First-principles data

* CuC4NH3I (No. 2): MACE-MPA-0+D3(BJ) (machine-learned potential) (remark: without LO-TO splitting) highest zone-center phonon 3123 cm-1
* LaRhNiSi2 (P4/nmm): MACE-MPA-0 (machine-learned potential) (remark: without LO-TO splitting) highest zone-center phonon 297 cm-1
* Nb3Ti2N5 (No. 12): DFT-PBEsol (remark: without LO-TO splitting) highest zone-center phonon 589 cm-1
* Sn3Ti2S4Se6 (No. 8): PET-OMat-S+D3(BJ) (machine-learned potential) (remark: without LO-TO splitting) highest zone-center phonon 318 cm-1
* Pd2MgAs (No. 62): DFT-PBEsol (remark: without LO-TO splitting) highest zone-center phonon 257 cm-1
* YRhSb (F-43m): N12 (remark: without LO-TO splitting) highest zone-center phonon 183 cm-1
* BiAsSe3 (No. 160): rVV10 (remark: without LO-TO splitting) highest zone-center phonon 199 cm-1
* LiTl2GaF6 (P-3m1): SevenNet-l3i5 (machine-learned potential) (remark: without LO-TO splitting) highest zone-center phonon 530 cm-1
* PtWNb6 (No. 139): PET-OMAD-S (machine-learned potential) (remark: without LO-TO splitting) highest zone-center phonon 220 cm-1
* PbGaIO6 (No. 149): DFT-PBEsol (remark: without LO-TO splitting) highest zone-center phonon 665 cm-1
* MgZn3SeTe3 (Cm): PET-OMAD-S (machine-learned potential) (remark: without LO-TO splitting) highest zone-center phonon 284 cm-1
* Nb4Mo (I4/m): DFT-PBEsol (remark: without LO-TO splitting) highest zone-center phonon 226 cm-1
* ZrSnS2Se2 (Pmn21): PET-OMat-S+D3(BJ) (machine-learned potential) (remark: without LO-TO splitting) highest zone-center phonon 315 cm-1
* ZrLa2CaO6 (No. 148): DFT-PBEsol (remark: without LO-TO splitting) highest zone-center phonon 663 cm-1
* V2HfP (No. 63): PET-OMat-S (machine-learned potential) (remark: without LO-TO splitting) highest zone-center phonon 444 cm-1
* Ni2CoFe2 (No. 166): DFT-PBEsol (remark: without LO-TO splitting) highest zone-center phonon 308 cm-1
* SnCuAuAg (No. 156): DFT-PBEsol (remark: without LO-TO splitting) highest zone-center phonon 241 cm-1
* ZnPt5Ta4 (No. 123): DFT-PBEsol (remark: without LO-TO splitting) highest zone-center phonon 204 cm-1
* CuPdHfSi2 (No. 119): DFT-PBEsol (remark: without LO-TO splitting) highest zone-center phonon 545 cm-1
* ordered In0.2Ga0.6Al0.2P (No. 8): DFT-PBEsol (remark: without LO-TO splitting) highest zone-center phonon 433 cm-1
* La2AsSe (No. 123): PET-MAD-S 1.6 (machine-learned potential) (remark: without LO-TO splitting) highest zone-center phonon 159 cm-1
* Ti8C2N3 (C2/m): DFT-PBEsol (remark: without LO-TO splitting) highest zone-center phonon 692 cm-1
* In2PdIrBa (No. 129): PET-OMat-S (machine-learned potential) (remark: without LO-TO splitting) highest zone-center phonon 161 cm-1
* ordered Ta1.5Nb1.5Pt (No. 155): DFT-PBEsol (remark: without LO-TO splitting) highest zone-center phonon 264 cm-1